{"formula": "CsEuSiS4", "sg": "P2_12_12_1", "xc": "r2SCAN+rVV10", "mean phonon frequency (Cs) [cm-1]": 54, "mean phonon frequency (Eu) [cm-1]": 97, "mean phonon frequency (Si) [cm-1]": 383, "mean phonon frequency (S) [cm-1]": 230}